Pd3Ni4Ge4Si [I4mm], +2% biaxial strain in the (001) plane; WC; electronic density of states near the Fermi level (within about 0.4 eV): 0.440 states/eV per atom; ΔE vs. the undeformed cell: 6.943 meV/atom; average in-plane stress (σxx + σyy)/2 (tensile > 0): 3.959 GPa
K2WO4 [C2/m], +1.6% biaxial strain in the (001) plane; PET-OMAD-S (machine-learned potential); lowest zone-centre optic mode frequency (negative when imaginary): 26.02 1/cm